First-principles data

Task: estimate the r2SCAN meta-GGA result for Sc$_6$C$_2$Bi$_3$ (I4/mmm, No. 139).
Answer: compression modulus 76 GPa

Task: estimate the r2SCAN meta-GGA result for Y$_2$Ag$_5$Zn$_5$ (Pmmm, No. 47).
Answer: enthalpy of formation -0.25 eV/atom

Q: What does r2SCAN meta-GGA give for CaLa$_9$Y$_2$ (P4/mmm, No. 123)?
A: The compression modulus is 25 GPa.

Q: What does r²SCAN+U+rVV10 give for TlCoIrCl$_6$ (C2, No. 5)?
A: The zz component of the Tl electric-field-gradient tensor in its principal axis system is -9.03 ×10²¹ V/m², the thallium electric field gradient (EFG) asymmetry parameter is 0.02, the zz component of the Co electric-field-gradient tensor in its principal axis system is 8.64 ×10²¹ V/m², the cobalt electric field gradient (EFG) asymmetry parameter is 0.04, the magnitude of C$_Q$(Co) is 87.7 MHz and the highest nuclear quadrupole resonance frequency of cobalt is 18.8 MHz.

Q: What does r2SCAN meta-GGA give for HfZrMnCo (F$\bar{4}$3m, No. 216)?
A: The CIE 1976 lightness is 76, the a* is -1, the b* coordinate in CIELAB colour space is -1 and the chroma (C*$_{ab}$) is 1.

Task: estimate the r2SCAN meta-GGA result for Ti$_6$VSn (Amm2, No. 38).
Answer: average QTAIM charge of Ti 0.46 e, average QTAIM charge of V -0.97 e and average QTAIM charge of Sn -1.80 e

Q: What does HSE06 hybrid DFT give for La$_2$Pa$_2$O$_7$ (Fd$\bar{3}$m, No. 227)?
A: The theoretical E$_g$ is 1.04 eV.

Task: estimate the r2SCAN meta-GGA result for La$_2$Ni$_{12}$Si$_7$ (P$\bar{6}$, No. 174).
Answer: interband imaginary permittivity ε″ at 3 eV 8.9 and interband imaginary permittivity ε″ at 5 eV 9.1

Q: What does r2SCAN meta-GGA give for SrSn(PO$_4$)$_2$ (C2/c, No. 15)?
A: The zz component of the P electric-field-gradient tensor in its principal axis system is -3.03 ×10²¹ V/m² and the phosphorus electric field gradient (EFG) asymmetry parameter is 0.08.

Task: estimate the r²SCAN+U result for CuNiP$_2$O$_7$ (C2, No. 5).
Answer: elastic constant C$_{46}$ 13.7 GPa

Q: What does r2SCAN meta-GGA give for Ta4W3 (I4/mmm)?
A: The interband imaginary permittivity ε″ at 0.5 eV is 36, the interband imaginary permittivity ε″ at 0.75 eV is 25, the interband imaginary permittivity ε″ at 1 eV is 23, the interband imaginary permittivity ε″ at 1.25 eV is 18, the interband imaginary permittivity ε″ at 1.5 eV is 18 and the interband imaginary permittivity ε″ at 2 eV is 20.

Q: What does r²SCAN+U give for AgNiF$_3$ (R$\bar{3}$c, No. 167)?
A: The site-averaged Ni spin moment (incl. induced contributions) is 2 Bohr magnetons.

Task: estimate the r²SCAN+U result for KLiMnO$_2$ (C2/m, No. 12).
Answer: K 3p PDOS per atom integrated over occupied states 5.9, DOS-weighted average of E − E$_{VBM}$ over occupied K 3p states -13.71 eV, Mn 3d PDOS per atom integrated over occupied states 5.2, DOS-weighted average of E − E$_{VBM}$ over occupied Mn 3d states -2.34 eV, O 2p PDOS per atom integrated over occupied states 5.3 and DOS-weighted average of E − E$_{VBM}$ over occupied O 2p states -2.61 eV

Q: What does r2SCAN meta-GGA give for Fe$_4$Ni$_{15}$As (P4/mmm, No. 123)?
A: The product of resistivity and electron mean free path along the least favourable axis is 21.1 ×10⁻¹⁶ Ω m² and the transport spin polarisation is 73 %.

Q: What does r²SCAN+rVV10 give for NiPtBi$_4$ (P2$_1$/c, No. 14)?
A: The volume per atom is 24.2 Å³ per atom.

Task: estimate the r2SCAN meta-GGA result for Zr$_6$NbBi$_2$ (P$\bar{6}$2m, No. 189).
Answer: total DOS at the Fermi energy calculated with SOC 0.80 per eV per atom